Within vdW-DF3-opt2, the (110) facet of Zn<sub>2</sub>NiRh [Fm-3m, cubic] (film 4.1 angstroms in thickness) is found to have a specific surface energy of 1.77 J/m^2. Within HSE, the (110) facet of Ag<sub>8</sub>Rh [I4/mmm, tetragonal] (film 12.0 angstroms in thickness) (remark: doubtful: it includes the strain energy of another functional's geometry) is found to have a specific surface energy of 0.81 J/m^2. The (11-20) facet of TiWHf<sub>2</sub>C<sub>4</sub> [R3m, rhombohedral] (film 6.3 angstroms in thickness) was studied in r²SCAN+SOC (remark: doubtful: it includes the strain energy of another functional's geometry), where its specific surface energy equals 3.32 J/m^2. The (010) surface of MgCoGa2 [P21/c] (3.6 Å film) was studied in HSE (remark: doubtful: it includes the strain energy of another functional's geometry), where its specific surface energy equals 1.25 J/m^2.